orthorhombic Sn3ZnO4 (Amm2, no. 38) ((001) biaxial strain, ε = -2%) was studied in HSE06+D3, where its longest Zn–X distance (X = first-shell neighbor) equals 2.013 Å and its out-of-plane strain normal to (001) equals 0.756 %. monoclinic Mg2CdZnSe4 (Cm, no. 8) ((001) biaxial strain, ε = -0.8%) was studied in r2SCAN meta-GGA, where its longest Zn–X distance (X = first-shell neighbor) equals 2.504 Å and its out-of-plane strain normal to (001) equals 0.868 %.